Calculated properties

Formula & Symmetry & Case & Method & Result & expt. \\
\hline
Ga₂Se₅ & No. 12 & - & HSE & computed least direct gap 2.25 eV; computed band gap with spin-orbit coupling 1.83 eV & - \\
Ta₂Ti₄O₁₃ & No. 46 & - & r2SCANh & computed least direct gap 3.36 eV; computed band gap with spin-orbit coupling 3.36 eV; density 6.84 g/cm³; energy above competing phases 62 meV/atom & - \\
ordered In₀.₅Al₁.₅O₃ & No. 146 & - & HSE & computed least direct gap 5.62 eV; computed band gap with spin-orbit coupling 5.53 eV & - \\
SrAgCuSiTe4 & P31 & - & HSE & computed least direct gap 2.02 eV & - \\
TaNaSe₂ & No. 194 & - & HSE & computed least direct gap 1.66 eV; computed band gap with spin-orbit coupling 0.87 eV & - \\
Be₈GeSi₂As₂Se₇ & No. 25 & - & HSE & computed least direct gap 1.69 eV & - \\
ZrMn₂Rb₆O₂F₁₀ & No. 139 & - & r2SCAN+U+rVV10 & computed least direct gap 3.50 eV & - \\
Sn₃YLiTe₅ & No. 160 & - & HSE06+D3 & computed least direct gap 0.82 eV; density 6.21 g/cm³; energy above competing phases 28 meV/atom & - \\
Au₂MgO₄ & No. 14 & - & r²SCAN & computed least direct gap 1.48 eV & - \\
Sn(BF4)2 & I4/m & - & HSE06+D3 & computed least direct gap 7.32 eV; density 2.82 g/cm³; energy above competing phases 6 meV/atom & - \\
Zn2Ga2O5 & Cm & - & r²SCAN & computed least direct gap 2.12 eV & - \\
Pb₂PoTe & No. 123 & - & HSE & computed least direct gap 0.65 eV & - \\
SF₇B & No. 62 & - & r2SCAN+rVV10 & computed least direct gap 6.09 eV & - \\
WSc₂O₆ & No. 150 & - & r2SCANh & computed least direct gap 4.49 eV; computed band gap with spin-orbit coupling 4.31 eV; density 5.87 g/cm³; energy above competing phases -9 meV/atom & - \\
ZnSb2 & P43212 & - & HSE & computed least direct gap 0.75 eV & - \\
TlSbSe₂ & No. 166 & - & HSE & computed least direct gap 0.08 eV & TlSbSe2 (monoclinic, P21): band gap 0.82 eV (single crystal) \\
GaAlN2 & P3m1 & - & B3LYP & computed least direct gap 4.53 eV; computed band gap with spin-orbit coupling 4.52 eV; density 4.66 g/cm³; energy above competing phases 9 meV/atom & - \\
β-FeP₄ & - & - & HSE & computed least direct gap 1.85 eV & FeP4 (monoclinic, P21/c): band gap 0.32 eV (300 K, thermal gap, twice the resistivity activation energy, resistivity vs temperature) \\
AlHg₂AgTe₄ & No. 121 & - & HSE & computed least direct gap 0.97 eV & - \\
Li₃O₂F & No. 167 & - & HSE & computed least direct gap 5.83 eV & - \\
ordered CdSn₀.₅Ge₀.₅P₂ & No. 82 & - & HSE & computed least direct gap 1.40 eV & - \\
pre-perovskite TiPbO₃ & No. 87 & - & r2SCANh & computed least direct gap 3.39 eV; computed band gap with spin-orbit coupling 3.35 eV; density 6.88 g/cm³; energy above competing phases -20 meV/atom & TiPbO3 (tetragonal, P4mm): density 7.999 g/cm³ (single crystal) \\
MgLi₃GeP₃ & No. 11 & spin-paired calculation & r²SCAN & computed least direct gap 0.40 eV & - \\
1T-GeS₂ & No. 164 & - & HSE06+D3 & computed least direct gap 2.11 eV; computed band gap with spin-orbit coupling 1.47 eV; density 4.04 g/cm³; energy above competing phases 93 meV/atom & GeS2 (amorphous, glass): optical gap 3.2 eV (approximate); GeS2 (orthorhombic, Fdd2): density 3.01 g/cm³ (298 K) \\